First-principles data

| crystal | space group | system | functional | remark | result |
|---|---|---|---|---|---|
| Fe3Si4 | C2/m | - | HISS | - | N(E) within ~0.2 eV of E_F 0.263 states/eV per atom; spin polarisation of the electronic states near the Fermi level -33.13 %; maximum local spin moment 2.569 Bohr magnetons |
| Cr3B2 | P4/mbm | (101)-oriented surface, 8.9 Å slab | r²SCAN | doubtful: the cells may be in different spin or electronic states, so their differences needn't come from the stated change | N(E) within ~0.2 eV of E_F 0.775 states/eV per atom |
| ZrIr2Zn | Fm-3m | (110)-oriented surface, 4.4 Å slab | r²SCAN+SOC | - | N(E) within ~0.2 eV of E_F 0.568 states/eV per atom |
| NiAu2 | C2/m | (001)-oriented surface, 13.4 Å slab | HISS | - | N(E) within ~0.2 eV of E_F 0.239 states/eV per atom; spin polarisation of the electronic states near the Fermi level -0.49 %; maximum local spin moment 0.983 Bohr magnetons |
| NbCu2 | I4/mmm | (100)-oriented surface, 5.4 Å slab | vdW-DF3-opt2 | - | N(E) within ~0.2 eV of E_F 1.354 states/eV per atom |
| EuCuGa3 | I4mm | (100)-oriented surface, 6.3 Å slab | r²SCAN | not the ground state; doubtful | N(E) within ~0.2 eV of E_F 0.704 states/eV per atom |
| Ga5Al7 | C2/m | (100)-oriented surface, 19.7 Å slab | r²SCAN | doubtful | N(E) within ~0.2 eV of E_F 0.368 states/eV per atom |
| Sc4InGeC2 | P-6m2 | (11-20)-oriented surface, 8.2 Å slab | PBEsol | doubtful | N(E) within ~0.2 eV of E_F 0.446 states/eV per atom |
| Fe3Al2B2 | Cmmm | (100) surface, 7.2 Å film | HSE12 | - | N(E) within ~0.2 eV of E_F 0.174 states/eV per atom; spin polarisation of the electronic states near the Fermi level -3.70 %; maximum local spin moment 3.200 Bohr magnetons |
| CaSn2 | - | (10-10) film, about 12 Å thick, with Ga for the outermost Sn | TASK | doubtful | N(E) within ~0.2 eV of E_F 0.278 states/eV per atom |
| V4MoIr5 | P4/mmm | - | MS-B86bl | - | N(E) within ~0.2 eV of E_F 0.948 states/eV per atom |
| In2Se | - | (001) film, about 9 Å thick, with Ag for the outermost In | HSE06 | - | N(E) within ~0.2 eV of E_F 0.222 states/eV per atom |
| VNi | P4/nmm | - | r²SCAN | - | N(E) within ~0.2 eV of E_F 0.767 states/eV per atom; average Fermi velocity 3.074 10⁵ m/s |
| La2RuFeSi4 | Amm2 | (010)-oriented surface, 6.3 Å slab | r²SCAN | - | N(E) within ~0.2 eV of E_F 0.530 states/eV per atom; spin polarisation of the electronic states near the Fermi level 9.29 %; maximum local spin moment 2.739 Bohr magnetons |
| Sc5As4Se | I4/m | (110)-oriented surface, 18.1 Å slab | r²SCAN | - | N(E) within ~0.2 eV of E_F 0.239 states/eV per atom |
| MoRuGe | P-6m2 | (11-20)-oriented surface, 10.5 Å slab | HSEsol+SOC | - | N(E) within ~0.2 eV of E_F 0.537 states/eV per atom |